First-principles data

According to HISS+SOC, a (100) slab of BaIrGe (barium iridium germanide) (space group P4/nmm, #129) (slab thickness = 8.4 Å) has a calculated electronic band gap of 0.0 eV.
According to HSE06, the ordered Zr0.5Ti0.5Si2 (100) surface (space group Pmma, #51) (slab thickness = 10.8 Å) has a calculated electronic band gap of 0.0 eV.
At the PBEsol+DMFT level, Zr3TiFe2As3 (zirconium titanium iron arsenide) (space group Amm2, #38) shows a calculated electronic band gap of 0.0 eV.
According to HSE06, a (110) slab of CsPdCl3 (cesium palladium chloride) (space group Ibam, #72) (slab thickness = 8.3 Å) has a calculated electronic band gap of 3.0 eV.
According to LDA, a (100) slab of Ca-Mg-Y compound Ca2Mg5Y (space group I4/mmm, #139) (slab thickness = 8.0 Å) has a calculated electronic band gap of 0.0 eV.
At the HSE06 level, the (010) surface of AgHg2InS4 (space group Cm) (6.2 Å film) shows a calculated electronic band gap of 2.3 eV.
According to PBEsol, the (100) surface of BaPt3As (space group Cmcm) (12.7 Å film) has a calculated electronic band gap of 0.0 eV.
At the HSE06 level, the CsBiSTe (11-20) surface (space group R3m, #160) (slab thickness = 6.5 Å) shows a calculated electronic band gap of 1.9 eV.